Computed values

## tetragonal Li₂MgZrO₄ in I4̄m2, +1.6% uniaxial strain along [001], other dimensions held
rigid-ion Morse (force field) results
remark: without LO-TO splitting
highest zone-center phonon: 825 cm⁻¹

## In3GaSb2P2 in Cmm2, at 3 GPa
PET-OMAD-S (machine-learned potential) results
lowest optical phonon at the zone centre (negative if imaginary): 20.50 cm⁻¹

## hexagonal GST124
r2SCAN+rVV10 results
remark: doubtful: it includes the strain energy of another functional's geometry
formation energy: 0.03 eV per atom
experiment: formation enthalpy -79.14 kJ/mol (layered tetradymite-like, 298 K, silver-saturated, extrapolated from 455-505 K, EMF of galvanic cells)

## rhombohedral Hf₅CP₄ in R3̄m
MACE-MPA-0 (machine-learned potential) results
remark: without LO-TO splitting
highest zone-center phonon: 432 cm⁻¹